Simulation summary

crystal, theory, remark, result
R-3m GaGeTe(0001) on P-3m1 HfS2(0001), r2SCAN+rVV10 with HSE06 band edges, -, barrier height for holes going from GaGeTe to HfS2 1.59 eV; barrier height for electrons going from HfS2 to GaGeTe 0.546 eV
palmierite-type Sr3V2O8(01-12)/orthorhombic perovskite GdGaO3(001) stack, r2SCAN+rVV10 with HSE06 band edges, 4f levels left out, barrier height for holes going from Sr3V2O8 to GdGaO3 -0.722 eV; barrier height for electrons going from GdGaO3 to Sr3V2O8 -1.31 eV
cubic FeSi(110)/orthorhombic MgB7(011) stack, r2SCAN+rVV10 with HSE06 band edges, -, barrier height for holes going from FeSi to MgB7 0.323 eV; barrier height for electrons going from MgB7 to FeSi -0.375 eV
B1 MgO(100)/tetragonal Cu2CdSiTe4(001) stack, r2SCAN+rVV10 with HSE06 band edges, -, barrier height for holes going from MgO to Cu2CdSiTe4 -2.71 eV; barrier height for electrons going from Cu2CdSiTe4 to MgO 2.85 eV
cubic SrTiO3(100)/tetragonal Sr3Ti2O7(001) stack, r2SCAN+rVV10 with HSE06 band edges, -, barrier height for holes going from SrTiO3 to Sr3Ti2O7 0.215 eV; barrier height for electrons going from Sr3Ti2O7 to SrTiO3 0.0980 eV
"tetragonal Si3Ge(110) [diamond structure (100)]/orthorhombic Sr2Sn(001) stack, fit 2", r2SCAN+rVV10 with HSE06 band edges, -, barrier height for holes going from Si3Ge to Sr2Sn -0.164 eV; barrier height for electrons going from Sr2Sn to Si3Ge 0.134 eV
cubic SrS(100)/cubic SrZrO3(100) stack, r2SCAN+rVV10 with HSE06 band edges, -, barrier height for holes going from SrS to SrZrO3 1.63 eV; barrier height for electrons going from SrZrO3 to SrS 0.200 eV
cubic CdTe(110)/orthorhombic GeAsSe(001) stack, r2SCAN+rVV10 with HSE06 band edges, -, barrier height for holes going from CdTe to GeAsSe 0.529 eV; barrier height for electrons going from GeAsSe to CdTe -0.457 eV